With r²SCAN, we obtain for Y6Al2SiS14 (space group P3) (at 600 K) a lattice thermal conductivity of 1.0 W/(m K), an isotopically pure lattice thermal conductivity of 1.0 W/(m K), a lattice thermal conductivity in 100 nm grains of 0.90 W/(m K), a lattice thermal diffusivity of 0.54 mm²/s, an isochoric heat capacity of 1.91 MJ/(m³ K) and a heat capacity weighted anharmonic linewidth percent of frequency of 5.1.